Calculated properties

Formula	Space group	Theory	Calculated band gap [eV]
monoclinic Pb2PtS2Se	C2/c	HSE06	0.00